r²SCAN+rVV10//rev-vdW-DF2 gives HCOOH* → COOH* + H* on Ir(111) with 1.9 hfac ligands per nm² preadsorbed (1.61 nm² cell, hfac: hexafluoroacetylacetonate) (remark: the same calculation in rev-vdW-DF2 missed its lab check on clean surfaces' barriers) an activation barrier from the adsorbed reactant of 0.65 eV and a reverse activation barrier from the separately adsorbed products of 1.42 eV. optB88-vdW//rev-vdW-DF2 predicts that the reaction HCOOH* → HCO* + OH* on Rh(111) precovered with 1.9 (MeCp) per nm² (surface cell area 1.57 nm²) (remark: the same calculation in rev-vdW-DF2 missed its lab check on clean surfaces' barriers) has an activation barrier from the adsorbed reactant of 0.32 eV and a reverse activation barrier from the separately adsorbed products of 0.51 eV. rev-vdW-DF2 gives the elementary step Al(Me-amd)Cl2* → AlCl2* + Me-amd* on the Al-terminated NiAl(100) surface (Me-amd: N,N'-dimethylacetamidinate) (remark: this method missed its lab check) an activation barrier from the adsorbed reactant of 0.73 eV and an energy of the transition state relative to the gas-phase reactant of -2.77 eV. RPBE//rev-vdW-DF2 gives the reaction Ru(acac)2(CO)2* → Ru(acac)2(CO)* + CO* on Ru/Si-terminated CsCl-type RuSi(110) (acac: acetylacetonate) (remark: the reactant is unbound in this method, so this means little) an activation barrier from the adsorbed reactant of 0.19 eV. r²SCAN+rVV10//rev-vdW-DF2 predicts that the reaction Al(CH3CH(CH2)CH3)2(dmap)* → Al(CH3CH(CH2)CH3)(dmap)* + CH3CH(CH2)CH3* on Al-terminated Ni2Al3(10-11) (dmap: 1-dimethylamino-2-propoxide) (remark: the same calculation in rev-vdW-DF2 missed its lab check) has an activation barrier from the adsorbed reactant of 0.36 eV and an energy of the transition state relative to the gas-phase reactant of -1.70 eV. rev-vdW-DF2 predicts that the reaction Ru(acac)2(CO)2* → Ru(acac)(CO)2* + acac* on Ru(0001) precovered with 5.7 NH per nm² (1.59 nm² cell, acac: acetylacetonate) (remark: this method missed its lab check on clean surfaces' barriers; DFT didn't follow the whole path) has an activation barrier from the adsorbed reactant of 0.88 eV. r²SCAN+rVV10//rev-vdW-DF2 gives the reaction (Cp)* → cyclo[CCHCHCHCH]* + H* on Al-terminated RuAl(100) precovered with 3.7 I per nm² (surface cell area 1.07 nm²) (remark: the same calculation in rev-vdW-DF2 missed its lab check on clean surfaces' barriers) an activation barrier from the adsorbed reactant of 2.15 eV, a reverse activation barrier from the separately adsorbed products of 1.58 eV and an energy of the transition state less that on the clean surface, both relative to the gas of 0.51 eV. rev-vdW-DF2 gives the surface reaction Mo(N(CH3)2)4(a) → Mo(CH3NCH2)(N(CH3)2)3(a) + H(a) on Mo(110) with a preadsorbed NH density of 9.1 nm⁻² (surface cell area 1.75 nm²) (remark: this method missed its lab check on clean surfaces' barriers; the layer rearranges into a higher form than its reference, and a lower one may exist; the layer has a lower arrangement that the search missed) an activation barrier from the adsorbed reactant of 0.45 eV. r²SCAN+rVV10//rev-vdW-DF2 gives MoI4* dissociation into MoI3* and I* on Si-terminated Mo3Si(110) with 14.8 preadsorbed H atoms per nm² (surface cell area 1.35 nm²) (remark: the same calculation in rev-vdW-DF2 missed its lab check on clean surfaces' barriers; the layer rearranges into a higher form than its reference, and a lower one may exist; an adsorbed state may be short-lived) an activation barrier from the adsorbed reactant of 0.62 eV. optB88-vdW//rev-vdW-DF2 gives cyclo[CH2CH2CH2CH2CH]* → cyclo[CH2CH2CH2CHCH]* + H* on the Al-terminated D0_23-ZrAl3(110) surface (remark: the same calculation in rev-vdW-DF2 missed its lab check) an activation barrier from the adsorbed reactant of 1.06 eV. rev-vdW-DF2 gives Si2H6* dissociation to SiH3SiH2* + H* over Si-precovered, Si-terminated TaSi2(10-12) (11.8 adatoms/nm²) (surface cell area 1.53 nm²) (remark: this method missed its lab check on clean surfaces' barriers) an activation barrier from the adsorbed reactant of 0.68 eV, a reverse activation barrier from the separately adsorbed products of 1.87 eV and an energy of the transition state relative to the gas-phase reactant of 0.21 eV. r²SCAN+rVV10//rev-vdW-DF2 predicts that the reaction Al(CH3CH(CH2)CH3)3Cl* → Al(CH3CH(CH2)CH3)3* + Cl* on Al/Cu-terminated η2-CuAl(001) (axes b < c < a) (remark: the same calculation in rev-vdW-DF2 missed its lab check) has an activation barrier from the adsorbed reactant of 0.73 eV. r²SCAN+rVV10//rev-vdW-DF2 predicts that bond scission in adsorbed SiF3I yielding SiF2I* + F* on the Ni/Si termination of NiSi(010) (Miller indices for b < a < c) (remark: the same calculation in rev-vdW-DF2 missed its lab check; the path may rise further; only an estimate, as no saddle converged) has an activation barrier from the adsorbed reactant of 0.27 eV and an energy of the transition state relative to the gas-phase reactant of -0.20 eV.